{"formula": "Sr2Au3Ag", "sg": "Cm", "case": "(010) surface, 9.4 Å film", "xc": "DFT-PBEsol", "average DOS within approximately ±0.2 eV of the Fermi level [states/eV per atom]": 0.400}
{"formula": "strontium zinc germanide (Sr2Zn5Ge3)", "sg": "Cmm2, #35", "case": "Li-for-Zn substitution (next to 1 Ge and 4 Zn), substitution level 1/15", "xc": "DFT (LDA)", "average DOS within approximately ±0.4 eV of the Fermi level [states/eV per atom]": 0.274}
{"formula": "gallium aluminum arsenide (GaAlAs2)", "sg": "P-3m1, #164", "xc": "DFT-PBEsol", "formation energy per atom [eV/atom]": -0.12}
{"formula": "potassium lithium zinc telluride (KLiZnTe2)", "sg": "I-4m2, #119", "xc": "hybrid DFT (HSE06)", "formation energy per atom [eV/atom]": -0.99}
{"formula": "SiGe", "sg": "R3, #146", "case": "neutral H in an interstitial position, 48-atom supercell, Si-rich conditions", "xc": "MS-PBEl", "remark": "doubtful: it includes the strain energy of another functional's geometry", "energy of formation [eV]": 1.46}
{"formula": "calcium indium vanadium fluoride (CaInVF6)", "sg": "P312, #149", "xc": "DFT (r2SCAN)", "computed energy separation between the highest filled and lowest empty states [eV]": 1.048}
{"formula": "Sc9Al3O2", "sg": "P-3m1", "case": "Sn substituting for Al (site 1 of 2), 1 in 6", "xc": "DFT (r2SCAN)", "lattice parameter a [Å]": 6.229, "unit-cell parameter c [Å]": 7.655, "average distance from the dopant site to its 12 nearest neighbors [Å]": 3.135, "change in cell volume per atom [%]": 0.671}
{"formula": "Cs2HgSnTe4", "sg": "I-42m", "case": "(100) surface, 9.0 Å film", "xc": "HISS", "electron affinity (EA) [eV]": 3.57}
{"formula": "Rh-In compound RhIn4", "sg": "P4/mmm, #123", "case": "(001)-oriented surface, 6.0 Å thick film", "xc": "DFT (r2SCAN)", "average DOS within approximately ±0.2 eV of the Fermi level [states/eV per atom]": 0.887}
{"formula": "Lu-Pb compound LuPb2", "sg": "I4/mmm, #139", "case": "(100)-oriented surface, 9.6 Å thick film", "xc": "DFT-PBEsol", "average DOS within approximately ±0.2 eV of the Fermi level [states/eV per atom]": 0.951}
{"formula": "La-Ru compound La5Ru2", "sg": "P-1, #2", "case": "Ir-for-Ru substitution, substitution level 1/8", "xc": "hybrid DFT (HSE06)", "average DOS within approximately ±0.4 eV of the Fermi level [states/eV per atom]": 0.753}
{"formula": "LiTiNO", "sg": "Pmmn", "case": "neutral O vacancy, 32-atom cell, from the pure elements", "xc": "DFT-PBEsol", "energy of formation [eV]": 5.51}
{"formula": "Pt2Se3Te", "sg": "P3m1, #156", "case": "neutral antisite Pt on the Te sublattice (site 2 of 2), 36 atoms/cell", "xc": "DFT (LDA)", "remark": "doubtful: the average over energy may be far from the value at the Fermi level itself, and can even change the other way", "average DOS within approximately ±0.4 eV of the Fermi level [states/eV per atom]": 0.276}
{"formula": "NaZnCdInS4", "sg": "Cm, #8", "xc": "GW (G0W0@HSE06)", "computed bandgap energy [eV]": 2.95}
{"formula": "Ca-Pt-In compound Ca2Pt2In", "sg": "C2/c, #15", "xc": "DFT (LDA)", "average DOS within approximately ±0.4 eV of the Fermi level [states/eV per atom]": 0.389}
{"formula": "Ir-Ni-Zn compound IrNi5Zn6", "sg": "Cmmm, #65", "case": "(010)-oriented surface, 6.1 Å thick film", "xc": "hybrid DFT (HSE06)", "work function [eV]": 4.52}
{"formula": "Mg-Sc-Au compound Mg4Sc5Au", "sg": "P4/mmm, #123", "case": "Ag-for-Mg substitution (8-fold site), substitution level 1/16", "xc": "MS0", "remark": "doubtful: it includes the strain energy of another functional's geometry", "ΔE_sub [eV]": -0.63}
{"formula": "calcium gold zinc antimonide (Ca3Au2Zn2Sb4)", "sg": "P-3m1, #164", "case": "neutral Ca vacancy (12-fold site), 44 atoms per supercell, pure elements as reference", "xc": "r2SCAN-L", "remark": "doubtful: it includes the strain energy of another functional's geometry", "energy of formation [eV]": 2.65}
{"formula": "tetragonal yttrium oxychloride", "sg": "P4/nmm, #129", "xc": "optB88-vdW", "computed direct band gap [eV]": 5.183}
{"formula": "Nb-Ni-Sn compound NbNi2Sn", "case": "(110) film, approximately 11 Å thick, with Al on the outermost Sn sites", "xc": "DFT-PBEsol", "work function [eV]": 4.49}
{"formula": "Ti8SnGeN4O2", "sg": "Imm2, #44", "xc": "PBEsol+DMFT", "maximum PM-phase persistent d-shell moment [Bohr magnetons]": 0.139, "maximum short-time (τ = 0) d-shell moment [Bohr magnetons]": 1.551, "quasiparticle mass enhancement 1/Z": 1.218}
{"formula": "Hg3S2Se", "sg": "Cc, #9", "xc": "DFT (r2SCAN)", "minimum distance between any two atoms [Å]": 2.559}
{"formula": "Cu-In compound Cu8In", "sg": "I4/mmm, #139", "xc": "PET-OMat-S (machine-learned potential)", "average volume per atom [Å³/atom]": 12.9}
{"formula": "strontium molybdenum fluoride (SrMoF6)", "sg": "P312, #149", "xc": "DFT-PBEsol", "computed largest energy gap near the Fermi level [eV]": 4.384, "computed energy separation between the highest filled and lowest empty states [eV]": 0.000}